With PBEsol on HSE06 geometries, we obtain for Ca incorporated on the Zr sublattice complexed with Si incorporated on the Zr sublattice (Ca_Zr–Si_Zr) in monoclinic zirconium(IV) oxide (charge -1, spin 1/2, about C1 symmetry, nucleus: Zr with 7 O at 2.07 to 2.28 Å, 2.18 Å from the atom with the most spin) (remark: this charge is never the stable one) a quadrupolar coupling constant of ⁹¹Zr of 11.8 MHz and a Voronoi atomic spin population ρ of 0.001 electrons.
With DFT-HSE06, we obtain for La incorporated on the Zr sublattice complexed with Sc incorporated on the Hf sublattice (La_Zr–Sc_Hf) in ordered Hf₀.₅Zr₀.₅O₂ (Pc) (polar orthorhombic phase, Hf and Zr in alternate (001) planes, charge -1, spin 1/2, about C1 symmetry, nucleus: Zr with 7 O at 2.03 to 2.28 Å, 2.09 Å from the atom with the most spin) (remark: this charge is never the stable one) a quadrupolar coupling constant of ⁹¹Zr of 38.1 MHz, an asymmetry parameter η of 0.51, a Voronoi atomic spin population ρ of -0.016 electrons, a site-projected net spin of s character (PAW sphere) of -0.003 electrons, a l = 1 component of the spin population in the atom's PAW sphere of -0.001 electrons and an integrated d spin density inside the atomic PAW sphere of -0.012 electrons.